AsTe (space group P63/mmc), NiAs-type starting geometry by r²SCAN+D3(BJ) -> DOS near E_F (about ±0.2 eV) 0.531 states/eV per atom, mean Fermi speed 9.302 10⁵ m/s
Cr4CN3 (space group Cmmm) by LDA -> DOS near E_F (about ±0.2 eV) 0.898 states/eV per atom, degree of spin polarisation around E_F 25.65 %, largest single-site spin moment (m_max) 1.434 μB
LaSr4 (space group R-3m) by r2SCAN -> DOS near E_F (about ±0.2 eV) 1.600 states/eV per atom
K2WCl6 (space group Fm-3m), +1% biaxial strain in the (001) plane, other dimensions held by PBE -> DOS near E_F (about ±0.2 eV) 1.268 states/eV per atom, elastic strain energy 0.319 meV/atom, mean biaxial stress (tension positive) 0.267 GPa